Simulation summary

## SiGe5N8 in Pm, +0.75% biaxial strain in the (001) plane
r2SCAN results
mean electron effective mass: 0.29 electron masses

## tetragonal GeTiO<sub>4</sub> in P-42<sub>1</sub>m, tetragonal, in the unit cell of GeSiO<sub>4</sub>
PBEsol results
mean electron effective mass: 1.16 electron masses

## monoclinic hafnium(IV) oxide
PBEsol results
energy relative to the P42/nmc structure: -46.45 meV/atom

## B1 gallium monoarsenide
PBE results
formation energy: -0.03 eV per atom
experimental value: GaAs (F-43m): formation enthalpy = -71 kJ/mol, or -0.37 eV/atom

## orthorhombic BaMnPbBi in Imm2, orthorhombic
vdW-DF-cx results
density of states at the Fermi level: 0.667 states/eV per atom
largest spin moment on one atom: 3.947 μB

## Gd2Au2GaBi in P-6m2
SevenNet-0 (machine-learned potential) results
volume: 23.8 Å³ per atom

## trigonal Ga<sub>2</sub>BP<sub>3</sub> in P3m1, trigonal
r2SCAN results
elastic constant C13: 51.27 GPa
elastic constant C33: 250.3 GPa
elastic constant C44: 61.87 GPa
Poisson's ratio (Hill average): 0.236
Vickers hardness (empirical estimate): 10.10 GPa
longitudinal speed of sound in a polycrystal: 7.118 km/s

## monoclinic SnSi<sub>2</sub>O<sub>6</sub> in C2, monoclinic
PBEsol results
density: 3.532 g/cm³
mean distance to the nearest neighbour: 1.662 Å
lattice constant a: 9.200 Å
lattice constant b: 4.869 Å
lattice constant c: 5.686 Å
β of the conventional cell: 90.71 °